DFT results

HSE predicts that substitutional strontium on the silver site in Ag2ZnSnS4 in I-42m, No. 121 has a donor level (+/0) above E_v of 1.32 eV and a donor level (+/0) below E_c of 0.02 eV.

DD-RSH-CAM predicts that substitutional aluminum on the zinc site in Cu2ZnSiS4 in Pc, No. 7 has a transition level (+/−) above E_v of 3.04 eV and a transition level (+/−) below E_c of 0.70 eV.

HSE gives Mg on Ga's site next to O on As's site in zinc-blende GaAs in F-43m an acceptor level (0/−) above E_v of 1.24 eV, an acceptor level (0/−) below E_c of 0.11 eV, a double acceptor level (−/2−) above E_v of 1.26 eV and a double acceptor level (−/2−) below E_c of 0.09 eV.

r2SCAN+rVV10 with HSE06 band edges predicts that interstitial H in HgCdTe2 in P3m1 has a donor level (+/0) above E_v of 0.61 eV and a donor level (+/0) below E_c of 0.00 eV.

DD-RSH-CAM gives germanium on the aluminum site in celsian-type BaAl2Ge2O8 (at (0.08, 0.13, 0.53), Wyckoff 8f) a transition level (+/−) above E_v of 7.00 eV and a transition level (+/−) below E_c of 1.57 eV.

r2SCAN with HSE06 band edges gives substitutional aluminum on the zinc site in Zn2MoO4(TeO3) in P21, No. 4 (2a site at (0.02, 0, 0.26)) a donor level (+/0) above E_v of 3.61 eV and a donor level (+/0) below E_c of 1.19 eV.

HSE predicts that a missing silver atom in monoclinic AgSbS2 in C2/c, No. 15 (atomic position 4e: 0, 0.49, 0.25) has a transition level (+/−) above E_v of 0.23 eV and a transition level (+/−) below E_c of 1.89 eV.

HSE gives the nickel interstitial in rhombohedral BaTiO3 in R3m, No. 160 (remark: further charges may be stable) a triple donor level (3+/2+) above E_v of 0.74 eV, a triple donor level (3+/2+) below E_c of 3.46 eV, a double donor level (2+/+) above E_v of 2.80 eV and a double donor level (2+/+) below E_c of 1.40 eV.

r2SCAN with HSE06 band edges predicts that a missing oxygen atom in Cd3(AsO4)2 in P21/c, No. 14 (atomic position 4e: 0.12, 0.56, 0.11) (remark: further charges may be stable) has a transition level (2+/0) above E_v of 2.04 eV and a transition level (2+/0) below E_c of 1.46 eV.

HSE predicts that the silicon interstitial in 2H-WSe2 (remark: further charges may be stable) has a transition level (2+/0) above E_v of 0.70 eV, a transition level (2+/0) below E_c of 0.82 eV, a transition level (0/2−) above E_v of 0.89 eV and a transition level (0/2−) below E_c of 0.63 eV.

HSE gives a missing silver atom in kesterite Ag2ZnGeS4 in I-4, No. 82 (2c position, (x, y, z) = (0, 0.5, 0.25)) a donor level (+/0) above E_v of 0.05 eV, a donor level (+/0) below E_c of 2.11 eV, an acceptor level (0/−) above E_v of 0.12 eV and an acceptor level (0/−) below E_c of 2.04 eV.

DD-RSH-CAM gives S on Zn's site in CdZnS2 in P-4m2 a triple donor level (3+/2+) above E_v of 0.11 eV, a triple donor level (3+/2+) below E_c of 3.05 eV, a double donor level (2+/+) above E_v of 0.46 eV, a double donor level (2+/+) below E_c of 2.69 eV, a donor level (+/0) above E_v of 1.12 eV and a donor level (+/0) below E_c of 2.04 eV.

HSE gives substitutional iron on the zinc site in Sr2Zn2O2SeS in P3m1, No. 156 (1c site (2/3, 1/3, 0.26)) a donor level (+/0) above E_v of 0.86 eV and a donor level (+/0) below E_c of 2.24 eV.

r2SCAN with HSE06 band edges gives interstitial oxygen in cubic ZrOS a double donor level (2+/+) above E_v of 0.37 eV, a double donor level (2+/+) below E_c of 3.17 eV, a donor level (+/0) above E_v of 0.57 eV, a donor level (+/0) below E_c of 2.97 eV, a transition level (0/2−) above E_v of 2.75 eV and a transition level (0/2−) below E_c of 0.79 eV.

DD-RSH-CAM predicts that substitutional arsenic on the silicon site in MgSiP2 in Pna21, No. 33 has a donor level (+/0) above E_v of 1.69 eV, a donor level (+/0) below E_c of 1.04 eV, an acceptor level (0/−) above E_v of 2.07 eV and an acceptor level (0/−) below E_c of 0.65 eV.

r²SCAN gives Zr on Y's site next to a vacancy of Y in cubic Y2O3 in Ia-3 (remark: the host may rearrange around Zr_Y–v_Y(+2); the host may rearrange around Zr_Y–v_Y(+1)) a double donor level (2+/+) above E_v of 0.01 eV.

PBE0 predicts that a complex of substitutional fluorine on the oxygen site and the hydrogen interstitial in α-Al2O3 in R-3c, No. 167 has a transition level (2+/0) above E_v of 5.31 eV and a transition level (0/2−) above E_v of 8.11 eV.

HSE predicts that a complex of substitutional phosphorus on the germanium site and substitutional phosphorus on the germanium site in zincblende Si0.5Ge0.5 in F-43m, No. 216 (chemically ordered alloy) (remark: P_Ge–P_Ge(0) can rearrange into a lower defect; P_Ge–P_Ge can rearrange into a lower defect) has a donor level (+/0) above E_v of 1.08 eV and a donor level (+/0) below E_c of 0.02 eV.

r2SCAN with HSE06 band edges predicts that yttrium on the copper site in Y3CuGeSe7 in P63, No. 173 (remark: further charges may be stable) has a transition level (2+/0) above E_v of 1.87 eV and a transition level (2+/0) below E_c of 0.19 eV.

HSE predicts that substitutional lithium on the zinc site in wurtzstannite Cu2ZnSnS4 has an acceptor level (0/−) above E_v of 0.07 eV and an acceptor level (0/−) below E_c of 1.15 eV.

HSE predicts that substitutional promethium on the magnesium site in cubic Mg3N2 (remark: 4f levels left out) has a donor level (+/0) above E_v of 2.72 eV and a donor level (+/0) below E_c of 0.03 eV.

r2SCAN with HSE06 band edges predicts that substitutional aluminum on the titanium site in ordered Hf0.5Ti0.5O2 in I41/a, No. 88 has a donor level (+/0) above E_v of 0.79 eV, a donor level (+/0) below E_c of 4.17 eV, an acceptor level (0/−) above E_v of 0.82 eV and an acceptor level (0/−) below E_c of 4.14 eV.

r2SCAN with HSE06 band edges predicts that Al on Ti's site in Tm2Ti2O7 in Fd-3m (remark: further charges may be stable; 4f levels left out) has a transition level (2+/−) above E_v of 0.90 eV and a transition level (2+/−) below E_c of 3.52 eV.

HSE gives substitutional magnesium on the aluminum site in Al11O15N in P1, No. 1 (1a site at (0.53, 0.0, 0.48)) an acceptor level (0/−) above E_v of 1.63 eV and an acceptor level (0/−) below E_c of 4.32 eV.